First-principles data

Within r²SCAN, the 193Ir Mössbauer spectrum of SrCaIr4 (space group F-43m) is found to have an isomer shift against Ir metal (Ir) of 1.27 mm/s. The Mössbauer hyperfine parameters of 193Ir in IrBiSb (space group P2₁/c, monoclinic) was studied in r²SCAN, where its isomer shift against Ir metal (Ir) equals -0.61 mm/s.